Calculated properties

formula	space group	functional	resistivity times mean free path along worst axis [×10⁻¹⁶ Ω m²]
Y8CuAl3	P63mc	r2SCAN meta-GGA	44.4
Ag3ZnAl6	P-3m1	r2SCAN meta-GGA	13.3
LaRuAl4Si2	P4/mmm	r2SCAN meta-GGA	31.1
tetragonal ZnIr2Rh3	P4/mmm	r2SCAN meta-GGA	8.83